Computed values

1. gas-phase reaction Zr(NH2)3(NMe2) → Zr(NH2)3 + NMe2: CCSD(T)//PBE0-D3(BJ) (remark: not checked against measurements) bond dissociation enthalpy at 298 K 368.1 kJ/mol
2. the gas-phase reaction Ti(N(CH3)2)4 + Si(OH)(NH2)3 → Ti(OSi(NH2)3)(N(CH3)2)3 + HN(CH3)2, second reactant: a molecular model of a silanol on nitride; surface modeled: silicon nitride: ωB97X-D3(BJ) Ti-O bond length in the first product (bond formed by the reaction) 1.84 angstrom, first-product Mayer bond order for the newly created Ti–O bond 0.86, first product's Hirshfeld charge on titanium 0.54 e, length of the newly formed H–N bond in the second product 1.01 angstrom, MBO of the newly formed H–N bond in product 2 0.98
3. glassy InGaZnO4, Zn atom (with a share of the trapped electrons; neighbours O at 1.94, 1.99 and 1.99 Å; nearest metal In at 2.58 Å; 2.2 Å from the defect) at an O vacancy holding one H (charge -1; as H on metal; the missing O was bonded to 1 In and 3 Zn; nearest metals In at 1.4 Å, Zn at 2.2 Å, Zn at 2.4 Å, Zn at 3.0 Å and In at 3.2 Å): r2SCAN meta-GGA (remark: not checked against measurements; a learned potential made the glass; metals trap two of the electrons, and in HSE06 such forms are almost never as stable as charge +1; includes a lasting rearrangement of the glass; without the cell's charged background, about 0.2 eV higher per unit of positive charge; with the core hole its sign may differ) initial-state Zn 1s core-level shift (CLS) from the mean Zn binding energy in the defect-free film 0.20 eV, Zn 1s BE shift (initial state only, same atom, defective minus pristine) 0.09 eV
4. the asymmetric 77° grain boundary (9 -5 -4 -3)/(-3 8 -5 -7) in hcp Ru: r2SCAN meta-GGA (remark: not checked against measurements) grain boundary energy (γgb) 1.85 J/m^2
5. the gas-phase reaction PH2(OEt) → PH3 + MeCHO: ωB97M(2)//PBE0-D3(BJ) (remark: not checked against measurements) 298 K reaction enthalpy 59.9 kJ/mol
6. rhenium [P63/mmc], Ag impurity: optB86b-vdW on r²SCAN geometries (remark: the same calculation in r2SCAN missed its lab check on differences between solutes) equilibrium Ea for diffusion via vacancies, from the ground-state site 4.89 eV
7. 3C-SiC (F-43m) with As on 1.56% of the Si sites (7.6×10²⁰ cm⁻³), periodic array of neutral dopants, at the undoped r2SCAN lattice, no spin-orbit coupling: TASK on r²SCAN geometries (remark: not checked against measurements) Fermi energy above the conduction band edge for jellium doping of the pure host to the same electron density 0.451 eV
8. methylated a-SiO2 slab modeling SiOCH, bearing 2.8 Si-CH3 groups and 1.4 OH groups per nm², reaction O-H* + SiH3(NiPr2) → O-SiH3* + HNiPr2 (SiH3(NiPr2) = (diisopropylamino)silane), 1.45 nm² cell: ωB97M-V//r²SCAN+rVV10 (remark: not checked against measurements; one patch of a glass that a learned potential made; the slab may have a lower form) reaction energy from the separated reactants to the adsorbed products -1.31 eV, reaction energy from the separated reactants to the separated products -0.83 eV, desorption energy of the gaseous by-product 0.47 eV
9. reactant complex of the gas-phase abstraction MoHCp(CO)3 + OH → MoCp(CO)3 + H2O, doublet: ωB97X-D3(BJ) Mo-H bond length (bond that breaks during the reaction) 1.70 angstrom, bond order (Mayer) of the Mo–H bond broken on going from reactants to products 0.73, separation of the oxygen and hydrogen atoms between which the reaction forms a bond 2.77 angstrom, Mayer bond order of the O–H bond formed in the reaction 0.00
10. gas-phase reaction Si(vinyl)4 → SiH(vinyl)3 + C2H2: transition-state theory on ωB97M(2)//PBE0-D3(BJ) (remark: not checked against measurements) log10 of the HPL rate constant k∞ in s⁻¹ at 200 °C -28.5, log10 of the HPL rate constant k∞ in s⁻¹ at 300 °C -21.1, log10 of the HPL rate constant k∞ in s⁻¹ at 400 °C -16.0
11. polar o-Hf0.25Zr0.75O2 with 12.5% of the cations replaced by Y and 3.12% of the O sites left vacant as compensation, stress-free, one quasi-random Zr21Hf7Y4O62 cell: r²SCAN+rVV10 (remark: a more distorted form of the stress-free polar phase is lower) mean Z* of Y 3.96 e, mean Z* of Zr 5.28 e, mean Z* of Hf 5.18 e, mean Z* of O -2.63 e
12. gas-phase DEA reaction TiCl(NH2)2 + e⁻ → Ti(NH2)2 + Cl⁻: PBE0-D3(BJ)//ωB97X-D3(BJ) (remark: not checked against measurements) thermodynamic threshold (T = 0 K) 1.48 eV